First-principles data

compound	symmetry	functional	result
Ti<sub>3</sub>NbSe<sub>8</sub>	R-3m	r2SCAN+rVV10	nearest-neighbour Ti–Se distance 2.55 angstrom; nearest-neighbour Nb–Se distance 2.59 angstrom
Y<sub>2</sub>ScRhGa<sub>3</sub>Si<sub>2</sub>	Amm2	DFT-r2SCAN	Re(ε) at 633 nm 8.8; imaginary permittivity ε″ at 633 nm 22